Computed values

amorphous Ga-Zn mixed oxide with a molar Ga-to-Zn ratio of 1:5, Zn atom (bonded to 4 O; 3.48 Å from the defect) at interstitial H (charge +1; as a hydroxyl; nearest metals Zn at 2.5 Å, Zn at 2.5 Å, Ga at 2.7 Å, Zn at 2.9 Å and Zn at 3.3 Å) / HSE06 on r2SCAN geometries (remark: such values missed their lab check; a learned potential made the glass; the sign means little, as η is near 1) / ⁶⁷Zn quadrupole coupling C_Q (eQV_zz/h): -22.4 MHz
a-In–Ga–Zn–O with cation ratio In:Ga:Zn = 1:3:6, Zn atom (bonded to 4 O; 3.41 Å from the defect) at an O vacancy with one H 2.4 Å away (charge -1; as H on metal; the missing O was bonded to 2 In, 1 Ga and 1 Zn; the metals nearest to the vacant site are In at 1.7 Å, Ga at 1.9 Å, Zn at 2.3 Å, In at 2.6 Å and Zn at 3.4 Å) / r²SCAN (remark: such values missed their lab check; a learned potential made the glass; it may ionize in a larger cell; metals trap two of the electrons, and in HSE06 such forms are almost never as stable as charge +1) / ⁶⁷Zn quadrupole coupling C_Q (eQV_zz/h): 11.6 MHz / EFG asymmetry parameter η: 0.66
amorphous Ga-Zn mixed oxide with a molar Ga-to-Zn ratio of 1:2, Zn atom (with a share of the trapped electrons; neighbours O at 1.98, 2.10 and 2.16 Å; nearest metal Zn at 2.37 Å; 3.68 Å from the defect) at interstitial H (charge -1; as a hydroxyl; nearest metals Ga at 2.3 Å, Zn at 2.4 Å, Ga at 2.6 Å, Ga at 2.7 Å and Zn at 2.8 Å) / LAK on r2SCAN geometries (remark: such values missed their lab check; a learned potential made the glass; it may ionize in a larger cell; metals trap two of the electrons, and in HSE06 such forms are almost never as stable as charge +1) / ⁶⁷Zn quadrupole coupling C_Q (eQV_zz/h): -21.7 MHz / EFG asymmetry parameter η: 0.63
amorphous In-Ga-Zn oxide (In:Ga:Zn = 2:1:3), Zn atom (bonded to 4 O at 1.92 to 2.00 Å), defect-free, quenched sample 7 / LAK on r2SCAN geometries (remark: such values missed their lab check; a learned potential made the glass) / ⁶⁷Zn quadrupole coupling C_Q (eQV_zz/h): -12.8 MHz